According to r2SCAN+rVV10, As1 Ge2 Hf1 Te1 Ti1 (space group P4/nmm) has an elastic shear modulus of 53 GPa and an elastic modulus (E) of 125 GPa.